DFT results

HISS run on monoclinic hafnium(IV) oxide, defect pair of Sn on the Hf site and C on the O site (SnHf–CO), on the O site with 3 Hf neighbours at a mean 2.08 Å, net spin 1 μB at charge +1 and 2 μB at charge 0 (remark: one charge is never the lowest (negative U); the spin is unsure; the host also self-traps holes; such values missed their lab check) finished: vertical luminescence energy for valence-band hole capture, initial defect charge 0 = 1.00 eV
PBEsol on HSE06 geometries run on alpha-quartz SiO2 (P3221), N on O's site next to Zr on Si's site, charge +2, spin 1/2, about C1 symmetry, nucleus: O with 2 Si at 1.58 to 1.61 Å, 3.45 Å from the atom with the most spin finished: ¹⁷O isotropic hyperfine coupling constant = -1.35 MHz, A_dip(¹⁷O) (A∥ = A_iso + 2A_dip) = -3.78 MHz, ¹⁷O nuclear quadrupole coupling e²Qq/h = -4.86 MHz, Voronoi atomic spin population ρ = 0.021 electrons